Crystal; Symmetry; Case; Method; Remark; Result
SiHCl3* → SiHCl2* + Cl* on Si-terminated C54-TiSi2(111) with preadsorbed CH3CH(CH3)O at 4.4 nm⁻²; -; 1.36 nm² cell; harmonic transition-state theory on RPBE//rev-vdW-DF2; "the layer has a lower arrangement that the search missed; the surface itself rearranges; counts from the reactant's rearranged layer; the search may have missed a lower arrangement of the layer; the barrier may be too low, as DFT didn't follow the whole path; a lower path may have been missed"; log10 of the unblocked reaction probability per gas-surface encounter at 300 °C (no blocking by the layer) -27.4
monoclinic ZrO2; P21/c; interstitial C, net spin 1 μB at charge -3 and 0 μB at charge -4, in a metastable form at charge -3; HSE06; "one charge is never the lowest (negative U); the same atoms are lower as another defect"; "(3-/4-) thermodynamic transition level above the valence band edge 3.45 eV; (3-/4-) thermodynamic transition level below the conduction band edge 1.84 eV"
InP; -; Mg–vacancy defect pair (Mg_In–v_P), in its lowest form at each charge; HSE06; -; "hydrostatic strain-induced shift in formation energy for charge state q = 0 at ΔV/V = -1.5% -91 meV; hydrostatic strain-induced shift in formation energy for charge state q = 0 at ΔV/V = +1.5% 68 meV; formation energy shift for q = 0 under -2% in-plane biaxial strain on (001), energetically preferred orientation -219 meV; formation energy shift for q = 0 under +2% in-plane biaxial strain on (001), energetically preferred orientation 20 meV; formation energy at -1% strain under [110] uniaxial stress relative to the unstrained crystal, charge state 0, energetically most favourable orientation -85 meV; formation energy at +1% strain under [110] uniaxial stress relative to the unstrained crystal, charge state 0, energetically most favourable orientation 1 meV"
α-Al2O3; R-3c; N on O's site, net spin 0 μB at charge +3 and 1 μB at charge +2; HISS; "it has rearranged away from the named sites; a lower electronic state was found; from an extrapolated curve; such barriers missed their lab check, and real ones can be far lower"; classical activation energy for electron capture at charge +3, from the CC diagram 0.56 eV
MoHF5(ads) → MoF5(ads) + H(ads) on the Mo(110) surface; -; -; optB88-vdW//rev-vdW-DF2; "the same calculation in rev-vdW-DF2 missed its lab check; the saddle is mainly another motion than the bond's breaking"; activation barrier relative to the adsorbed reactant 0.44 eV
F out-diffusion at Al-terminated NiAl(100); -; the most weakly bound atom of an adsorbed layer of 10.6 F atoms/nm² (7 per cell), with the others left on the surface, from its most stable site 2.15 to 4.3 Å deep to that up to 2.15 Å deep; r²SCAN+rVV10 on rescaled rev-vdW-DF2 geometries; "not checked against measurements; run without spin, though it may be magnetic; not the effective barrier, as the route passes a lower minimum that would trap the atom"; ETS − EIS without zero-point energy 0.44 eV
4H-SiC; P63mc, #186; Nb-on-Si substitution, 4H polytype, charge -1, spin 1, on the quasi-cubic site of Si, about C3v symmetry, nucleus: Nb with 5 C at 2.08 to 2.78 Å, part of the defect and with the most spin; r²SCAN on HSE06 geometries; "transition-metal guests' couplings missed their lab check; the orbital term is left out, and may be large; in a test radical the isotropic part was over 25% off the all-electron value"; dipolar ⁹³Nb hyperfine coupling T (A∥ = A_iso + 2T) 18.7 MHz
monoclinic HfO2; -; N–S defect pair (N_O–S_O), charge 0, spin 1/2, on the O site with 4 Hf at a mean 2.20 Å and the O site with 3 Hf at a mean 2.08 Å, about C1 symmetry, nucleus: O with 4 Hf at 2.14 to 2.25 Å, 2.61 Å from the atom with the most spin; r²SCAN on HSE06 geometries; "this charge is never the stable one; in a test radical the isotropic part was over 25% off the all-electron value"; "¹⁷O isotropic hyperfine coupling constant -9.66 MHz; uniaxial hyperfine constant b of the oxygen-17 nucleus (A∥ = a + 2b) -4.31 MHz"
(0001)-oriented β-Si3N4 with 6.0 NH2 and 6.0 NH surface species per nm²; -; band of the antisymmetric N-H stretch of hydrogen-bonded NH2 bonded to Si (one mode per cell) at the reacting site after the step Ru(chd)(CO)3 → Ru(chd)(CO)2* + CO (chd = 1,3-cyclohexadiene), 1.5 nm² cell; PBEsol; "such values missed their lab check in r2SCAN+rVV10; the product may have lower forms"; harmonic frequency 3518 cm^-1
O vacancy in the near-interface region of SiO2 on polar-face 4H-SiC; -; 3.5 Å into the amorphous SiO2 from interface 1, the Si face, (0001), of 4H-SiC against SiO2, total charge 0, reaction: Si-Si + HF → Si-F + H-Si; r²SCAN+rVV10; "one path at one site in one model; only one step of a longer route, starting from an intermediate; not checked against measurements"; "forward reaction barrier 0.71 eV; reverse energy barrier 3.23 eV; ΔE = E_final − E_initial -2.52 eV"
freestanding (001)-oriented ZrO2 thin film 6 cation layers thick, cut from the ferroelectric orthorhombic Pca2_1 phase; -; polar axis c, 1×2 cell, with 2 × (OH⁻ added on the positive face and H⁺ added on the negative face), doped with 1 Ce for Zr per 53 Å² cell, dopants in the outermost cation layer at the polarization's positive face; LDA on r²SCAN+rVV10 geometries; not checked against measurements; Ce solution energy with fluorite CeO2 as the Ce source and monoclinic ZrO2 as the sink -0.116 eV per Ce
the gas-phase abstraction Sc(N(CH3)2)3 + O → Sc(CH3NCH2)(N(CH3)2)2 + OH; -; -; ωB97X-D3(BJ); -; "r(C–H) of the reacting bond in the first reactant 1.11 Å; C–H Mayer bond order in the first reactant (reacting bond) 0.95; q(Sc) (Hirshfeld, reactant 1) 0.68 e; first-reactant Hirshfeld net charge on the reacting C -0.07 e"
amorphous Ru60Ta15N25; -; melt-quenched, atoms at rest; PBEsol + Kubo-Greenwood; "the same calculation in r2SCAN missed its lab check on glasses; its elements have begun to separate, so it may depend on the cell's size; a learned potential made the glass"; residual resistivity 148 micro-ohm cm
LiF(100); -; ligand transfer F* + Ga(CH3)3 → CH3* + GaF(CH3)2, which hands CH3 to a top Li atom (originally bonded to 5 F), 1.18 nm² cell; RPBE//r²SCAN+rVV10; not checked against measurements; adsorption energy of the unreacted molecule (negative = exothermic) 0.25 eV
zircon-type HfSiO4; -; B–Ti defect pair (B_Si–Ti_Hf), charge 0, spin 1/2, about Cs symmetry, nucleus: Hf with 8 O at 2.09 to 2.31 Å, 2.31 Å from the atom with the most spin; DD-PBE0 on HSE06 geometries; "hardly checked against measurements for such a metal; a lower, rearranged state exists; the isotropic part lacks core polarization"; "isotropic hyperfine coupling constant of ¹⁷⁷Hf -14.2 MHz; axial part (A∥ − A_iso)/2 of the ¹⁷⁷Hf hyperfine tensor -0.59 MHz"
ZrO2:(Al,Cl) in the polar Pca2₁ phase, 6.25% cation-site Al and 3.12% anion-site Cl; -; stress-free, one quasi-random Zr30Al2O62Cl2 cell; r²SCAN+rVV10; -; "average QTAIM atomic charge of Al 2.58 e; average QTAIM atomic charge of Zr 2.68 e; average QTAIM atomic charge of O -1.36 e; average QTAIM atomic charge of Cl -0.77 e"
hydroxylated α-cristobalite SiO2(101) (single silanols, 4.9 OH/nm²); -; "S atom (in C2H6OSSb; bonded to H and Sb) of the adsorbed product of the step O-Sb(OEt)2* + H2S → O-Sb(OEt)(SH)* + EtOH (earlier: Sb(OEt)3 binds at O-H and loses OEt as EtOH), coverage 0.61 per nm²"; r²SCAN ΔSCF on r²SCAN+rVV10 geometries; "not checked against measurements; the product may have lower forms; less sure, as electrons probably drifted into a level that the hole pulls down"; "S 2p3/2 binding energy shift relative to S bonded to 2 H in gas-phase H2S -1.91 eV; S 2p3/2 BE shift due to final-state effects, referenced to S with 2 bonded H neighbors in H2S vapor -1.96 eV"
Al vacancy in the near-interface region of SiO2 on polar-face Al0.25Ga0.75N; -; 3.1 Å into the Al0.25Ga0.75N from interface 1, the metal face, (0001), of Al0.25Ga0.75N against SiO2, at a site bonded to 4 N; HISS; "one site in one model; the same calculation in HSE06 missed its lab check"; Et − Ev (0/-1), Al0.25Ga0.75N 1.73 eV
perovskite NaTaO3; -; (110) film at +2% biaxial strain, space group Pna21, pseudocubic axes a ≤ b; PBEsol on r²SCAN+rVV10 geometries; not checked against measurements; "average sodium Born charge along a 1.08 e; average Na Born charge Z* parallel to b 1.08 e; site-averaged BEC of Na along c 1.10 e; average tantalum Born charge along a 8.34 e; average Ta Born charge Z* parallel to b 8.34 e; site-averaged BEC of Ta along c 8.16 e"
β-Ga2O3:Y (C2/m, [Y] = 6.3×10²⁰ cm⁻³, on 1.67% of Ga sites); -; periodic array of neutral dopants, site beside 6 O, at the undoped r2SCAN lattice, no spin-orbit coupling; TASK on r²SCAN geometries; the same calculation in HSE06 missed its lab check; calculated ΔEg on doping (host-like band edges) 0.066 eV
an extra Ir atom in amorphous MgSiO3; -; charge +1, Fermi level at mid-gap, mean over cells' lowest sites; HSE06 on r²SCAN geometries; "not checked against measurements; a learned potential made the glass; the glass settled further in some cells"; solution energy relative to a free Ir atom -2.65 eV
TaF5* on TaSi2(10-12) (Si-terminated) with 7.9 Cl per nm² pre-adsorbed; -; 1.53 nm² cell; optB88-vdW//rev-vdW-DF2; "the same calculation in rev-vdW-DF2 missed its lab check on clean surfaces; the surface itself rearranges; the layer rearranges into a lower form than its reference; may include a further rebuilding of the surface"; surface binding energy of the adsorbate, Eb (negative if bound) -0.59 eV
cubic GaAl3P4; P-43m, #215; Ir-on-Ga substitution, an ordered alloy; HSE06; "spin-orbit coupling matters here, and is left out; less sure for a partly filled d or f shell; a charge may not be stable"; "(2+/+) thermodynamic transition level above the valence band edge 0.28 eV; (2+/+) thermodynamic transition level below the conduction band edge 2.03 eV"
monoclinic InGaZnO4; P2/m, #10; Au-on-Ga substitution, Ga and Zn ordered in rows, charge -1, spin 1/2, about Cs symmetry, nucleus: In with 6 O at 2.15 to 2.22 Å, 3.64 Å from the atom with the most spin, mean of 2 alike; DD-PBE0 on HSE06 geometries; -; "e²Qq/h of ¹¹⁵In 164 MHz; spin density integrated over the atom's Voronoi cell 0.000 electrons"